Computed values

We ran GGA-PBE on orthorhombic palladium disulfide and found that its DOS near E$_F$ (about ±0.4 eV) is 0.169 states/eV per atom.

When ordered Ta$_{0.5}$Nb$_{0.5}$N (Cm, no. 8) is calculated with GGA-PBEsol, the DOS near E$_F$ (about ±0.4 eV) is 0.132 states/eV per atom.

When ordered PtGe$_{0.5}$Si$_{0.5}$ (P2$_1$/c, no. 14) (on the lattice of Ni2GeSi) is calculated with GGA-PBE, the DOS near E$_F$ (about ±0.4 eV) is 0.235 states/eV per atom.

We ran GGA-PBEsol on Al$_2$La$_3$O$_9$Ru (P4/mmm, no. 123) and found that its DOS near E$_F$ (about ±0.4 eV) is 0.186 states/eV per atom.

We ran rev-vdW-DF2 on Ga$_3$GeInTe$_7$ (P3m1, no. 156) and found that its DOS near E$_F$ (about ±0.4 eV) is 0.415 states/eV per atom.

When orthorhombic HfNbVTiO₈ (Pmmm) is calculated with GGA-PBEsol, the DOS near E$_F$ (about ±0.4 eV) is 0.386 states/eV per atom, the spin polarisation in the vicinity of the Fermi level is 70.17 % and the highest spin magnetic moment among all atomic sites is 1.158 μB.

We ran MS2 on Re3CuZn4 (Im-3m) and found that its DOS near E$_F$ (about ±0.4 eV) is 0.813 states/eV per atom.

We ran GGA-PBE on Al$_3$CdNi$_{12}$ (P4/mmm, no. 123) and found that its DOS near E$_F$ (about ±0.4 eV) is 0.974 states/eV per atom, its spin polarisation in the vicinity of the Fermi level is -34.57 % and its highest spin magnetic moment among all atomic sites is 0.327 μB.

We ran MS2 on C$_3$N$_3$NbTi$_5$ (Cm, no. 8) (-0.8% uniaxial strain along [100]) and found that its DOS near E$_F$ (about ±0.4 eV) is 0.318 states/eV per atom.

We ran DFT-LDA on C$_6$NbTa$_2$Ti$_2$V (Amm2, no. 38) and found that its DOS near E$_F$ (about ±0.4 eV) is 0.393 states/eV per atom.

When N$_6$Nb$_2$Ta$_2$WZr (P$\bar{6}$, no. 174) (on the lattice of Ta2Nb2MoWN6) is calculated with GGA-PBE, the DOS near E$_F$ (about ±0.4 eV) is 0.126 states/eV per atom.

When Nb3MoS7Se (P3m1) (+0.5% biaxial strain in the (0001) plane) is calculated with DFT-LDA (remark: doubtful), the DOS near E$_F$ (about ±0.4 eV) is 0.540 states/eV per atom.